Ga2TaAsO8 (space group Cmmm) (-3.6% biaxial strain in the (010) plane) was studied in PBEsol, where its elastic strain energy equals 54.95 meV/atom and its avg. in-plane stress (+ = tension) equals -25.62 GPa.

KZrSbO5 (space group C2/c) was studied in r2SCAN, where its static dielectric constant κ equals 16.2.

Within r²SCAN+D3(BJ), Be3Zn3S5Se (space group P3m1) (+2% biaxial strain in the (0001) plane, other dimensions held) is found to have a relative permittivity ε_r (electronic contribution, averaged over directions) of 5.274, a mean long-wavelength refractive index of 2.296 and a birefringence (n_e − n_o) of 0.010.

Si7C (space group P-4m2) (-0.5% biaxial strain in the (001) plane) was studied in MS1 (remark: doubtful: the gap is so narrow that the bands may be crossed or inverted), where its calculated E_g equals 0.11 eV.